DFT results

According to GLLB-SC, silver gallium telluride in I-42d, no. 122 has an electron band mass of 0.06 m_0.
According to GLLB-SC, ordered GeS0.5Te0.5 in R3m, no. 160 ((0001) in-plane biaxial strain of +0.5%) has an electron band mass of 0.32 m_0.
According to DFT-PBEsol, scandium yttrium aluminum nitride (ScYAl2N4) in R3m, no. 160 (remark: doubtful: the gap is so narrow that the bands may be inverted) has an electron band mass of 0.30 m_0.
At the optB86b-vdW level, ordered Sc0.5Ga0.5N in R-3m, no. 166 shows an electron band mass of 0.51 m_0.
Experiment gives unstrained AlSb (F-43m) an electron mass of 0.39 m_e (300 K). At the DFT-PBE level, aluminum antimonide ([001], [110] shear strain component = +5.4%) shows an electron band mass of 0.16 m_0.
According to PW91, magnesium zinc selenide (MgZn2Se3) in I-4m2, no. 119 has an electron band mass of 0.13 m_0.
In the lab, unstrained InP (cubic, F-43m) shows an electron mass of 0.08 m_e. At the vdW-DF-C09 level, indium phosphide ((001) in-plane biaxial strain of -0.75%) shows an electron band mass of 0.04 m_0.
According to rSCAN, rock-salt RbH in Fm-3m has an electron band mass of 0.48 m_0.
According to DFT-PBE, barium copper selenide (BaCu2Se2) in I4/mmm, no. 139 ((001) in-plane biaxial strain of -0.5%) has an electron band mass of 0.21 m_0.
According to DFT-PBE, marcasite-type ruthenium diarsenide has an electron band mass of 0.76 m_0.
According to DFT-PBEsol, LiBeSb in P4/nmm (remark: doubtful) has an electron band mass of 0.64 m_0.
According to WC, boron nitride in F-43m, no. 216 (-3% (110) biaxial strain, out-of-plane dimension fixed) has an electron band mass of 0.38 m_0.
As measured, CuCl (F-43m) has an electron mass of 0.41 m_e. At the GFN1-xTB (tight binding) level, nantokite (copper(I) chloride) shows an electron band mass of 0.41 m_0.
At the DFT-PBE level, Al3P2As in I-4m2 (on the lattice of Ga3P2As) (remark: doubtful) shows an electron band mass of 0.33 m_0.
At the DFT-PBE level, ordered In0.5Al0.5P in P-4m2, no. 115 (+2.4% (100) biaxial strain, out-of-plane dimension fixed) shows an electron band mass of 0.13 m_0.
According to PW91, ZrSiC2 in P3m1, no. 156 (+2.4% axial strain along [11-20] at fixed cross-section) (remark: doubtful) has an electron band mass of 0.29 m_0.
According to DFT (LDA), ordered Mg0.5Zn0.5S0.5Se0.5 in P3m1, no. 156 (at 3 GPa) has an electron band mass of 0.17 m_0.
At the optB88-vdW level, AlBN2 in P-4m2, no. 115 shows an electron band mass of 0.42 m_0.
At the DFT-PBEsol level, cadmium magnesium nitride (CdMg2N2) in P-3m1, no. 164 shows an electron band mass of 0.10 m_0.
At the DFT-PBEsol level, beryllium zinc sulfide (BeZn3S4) in P-43m, no. 215 shows an electron band mass of 0.23 m_0.
According to DFT-PBE, Cd3MgS4 in P-4m2 has an electron band mass of 0.16 m_0.
At the DFT-PBEsol level, TiSiC2 in P3m1, no. 156 (+2% axial strain along [0001] at fixed cross-section) (remark: doubtful) shows an electron band mass of 0.29 m_0.
As measured, ZnO (wurtzite, P63mc) at ambient pressure has an electron mass of 0.24 m_e. At the DFT-r2SCAN level, zinc oxide in F-43m, no. 216 (at 3 GPa) shows an electron band mass of 0.18 m_0.
At the LDA (VWN) level, cubic barium fluoride (at 2.5 GPa) shows an electron band mass of 0.48 m_0.